Simulation summary

With ωB97M-V/SMD//B3LYP-D4, we obtain for the aqueous cleavage of the Si-Si bond of Si(OSiH3)2(SiH3)-SiH3 (a cluster model of silicon under its native oxide) by F⁻ (3 extra explicit H2O, [etchant] = 1 M, associative pathway) (remark: this method missed its lab check) an electronic energy of the third transition state relative to the separated reactants (Si-O forms) of -20.9 kJ/mol, an electronic energy of the third intermediate relative to the separated reactants (with the bond broken and a new group on the center) of -23.2 kJ/mol and an electronic energy of the fourth transition state relative to the separated reactants (H transfer) of -16.7 kJ/mol.

With ωB97M-V/SMD//B3LYP-D4, we obtain for the aqueous cleavage of the Si-O bond of Si(NH2)(OH)2-OSiH3 (a cluster model of silicon oxynitride) by water (helped by H3PO4) (3 further explicit waters, etchant at 1 mol/L, associative path) (remark: this method missed its lab check; no saddle was found, so a constrained structure stands in for it) an electronic energy of the third transition state relative to the separated reactants (Si-O breaks and H transfer) of -37.4 kJ/mol.

Calculations on the B-O bond-breaking step in the etching of borosilicate glass by aqueous HF + H3O⁺ (cluster model B(OH)F-OSi(OH)3) (explicit solvation by 3 extra waters, 1 molar etchant in preassociated form, associative channel) with ωB97M-V/SMD//B3LYP-D4 (remark: this method missed its lab check; no saddle was found, so a constrained structure stands in for it) yield an electronic energy of the third transition state relative to the separated reactants (B-O breaks) of -47.7 kJ/mol.